rock-salt strontium sulfide (Fm-3m, #225)
functional: DFT-HSE06
theoretical band-gap energy: 3.4 eV
experimental value: band gap = 4.3 eV (rock salt, indirect)

intermetallic Pd3Zn (Pm-3m, #221), (001)-plane biaxial strain: +0.75%
functional: DFT-HSE06
theoretical band-gap energy: 0.0 eV

Ba6ZrO8 (barium zirconium oxide) (Fm-3m, #225)
functional: DFT-HSE06
theoretical minimum direct energy gap: 4.031 eV

intermetallic WMoRuNi (Pmm2, #25)
functional: DFT-HSE06
V/N: 14 Å3/atom

Al5PAs4 (I-4m2)
functional: GFN1-xTB (tight binding)
lowest optical phonon frequency at Γ (imaginary shown as negative): 54.22 1/cm

TaRh2 (Cmmm)
functional: PET-OMAD-S (machine-learned potential)
V/N: 15 Å3/atom

Li2TlPO4 (I-42m, #121)
functional: DFT-HSE06
theoretical minimum direct energy gap: 4.585 eV

ordered CdS0.6Se0.4 (I-4m2, #119)
functional: SevenNet-l3i5 (machine-learned potential)
lowest optical phonon frequency at Γ (imaginary shown as negative): 35.84 1/cm